DFT results

Within r2SCAN+rVV10, a C atom (bonded to 3 H and Al; one of 2 alike) of intact adsorbed AlMe2(OiPr) on α-quartz SiO2(0001) with a geminal silanol density of 9.7 nm⁻² (adsorbed at an areal density of 0.70/nm²) is found to have a smallest bonded C–H distance of 1.09 Å, a C-H bond length (max) of 1.10 Å, a C–Al bond length of 1.95 Å and a height above the topmost non-hydrogen atom of the adsorbate-free surface of 2.9 Å.
Within r2SCAN+rVV10, a C atom (bonded to 3 H and N; C-N 1.46 Å; one of 4 alike) of intact adsorbed HfCp(NMe2)3 on Ru(0001) with one hcp-bound O atom per four top-layer Ru atoms (2×2 periodicity) (adsorbed at an areal density of 0.99/nm²) is found to have a smallest bonded C–H distance of 1.09 Å, a C-H bond length (max) of 1.10 Å and a height above the topmost non-hydrogen atom of the adsorbate-free surface of 2.6 Å.